Calculated properties

Ga4Mg [I4/mmm] / r²SCAN / shortest Ga–Ga distance: 2.41 angstrom / shortest Mg–Ga distance: 3.19 angstrom
HoTl3Sb2S6 [C2/m] / r2SCAN+rVV10 / shortest Ho–S distance: 2.73 angstrom / shortest Sb–S distance: 2.75 angstrom / shortest Tl–S distance: 3.17 angstrom